Q: What does DD-PBE0 on HSE06 geometries give for Be on C's site next to N on C's site in C (Fd-3m) (charge +1, spin 1, about C3v symmetry)?
A: The spin population summed over all Be atoms is 0.21 electrons, the spin population summed over all C atoms is 1.78 electrons and the spin population summed over all N atoms is 0.01 electrons.